DFT results

- CCl2F2 (Fdd2, #43), at 1.5 GPa: r2SCAN+D3(BJ)-ATM volume 17.3 Å³ per atom
- ZnRuAs (P-62m): TM volume 14.6 Å³ per atom
- CaCu2SiS4 (I-42m, #121), +0.8% uniaxial strain along [100]: LDA volume 18.7 Å³ per atom
- CsNa2Au3Bi2 (R-3m): rev-vdW-DF2 (remark: doubtful: it relaxed to a cell whose proportions differ from the given one's by over 8%) volume 29.1 Å³ per atom
- WF5 (C2/c, #15), +2.4% biaxial strain in the (001) plane: rVV10 volume 14.6 Å³ per atom
- YZr4O9 (P1, #1), at 5 GPa: HSE06 volume 11.8 Å³ per atom
- Y2Se3 (C2/m, #12), -3% biaxial strain in the (001) plane: PBEsol volume 26.7 Å³ per atom
- SnGe7Si4 (P3m1): r2SCAN volume 22.8 Å³ per atom
- Mg2Si2PSb3 (C2, #5): r2SCAN volume 27.5 Å³ per atom
- Ga7P5Sb2 (R3m, #160): GFN1-xTB (tight binding) volume 24.2 Å³ per atom
- Ba2MgTe2Cl2 (I4/mmm, #139): PET-OMAD-S (machine-learned potential) volume 35.2 Å³ per atom
- Ti3In (Pm-3n, #223): mBEEF volume 17.8 Å³ per atom
- SnZrPb2O7 (C2, #5): HSE06 volume 13.7 Å³ per atom
- Sr2RuAlO6 (Fm-3m), +1% biaxial strain in the (001) plane: r2SCAN (remark: not the ground state) volume 11.6 Å³ per atom
- FeCo4Mn (P6/mmm, #191): SevenNet-0 (machine-learned potential) volume 11.1 Å³ per atom
- Cd2SiS4 (I-42m, #121): LDA volume 23.0 Å³ per atom